In<sub>2</sub>Al<sub>2</sub>PAs<sub>3</sub> [Cmm2, no. 35], -3% biaxial strain in the (001) plane by MACE-MPA-0 (machine-learned potential) => total energy per atom referenced to zero strain 11.22 meV per atom, average in-plane stress (σ<sub>xx</sub> + σ<sub>yy</sub>)/2 (tensile > 0) -2.465 GPa
MgHf<sub>2</sub>Ni<sub>9</sub> [P4/mmm, no. 123] by BEEF-vdW => total magnetic moment per atom 0.1 Bohr magnetons per atom
Pd<sub>4</sub>Cu<sub>3</sub>Ge [I4/mmm, no. 139], +2.4% biaxial strain in the (001) plane, other dimensions held by r²SCAN-L => near-Fermi-level density of states (DOS, window half-width ≈ 0.2 eV) 0.336 states/eV per atom
AgCo4Ni3 [P3m1], -2.25% biaxial strain in the (0001) plane by HSE06 (remark: doubtful: the run may have ended in a false, metastable or unconverged electronic or spin state) => near-Fermi-level density of states (DOS, window half-width ≈ 0.2 eV) 0.256 states/eV per atom, degree of spin polarisation around E<sub>F</sub> -18.79 %, maximum atom-resolved spin moment 2.143 μB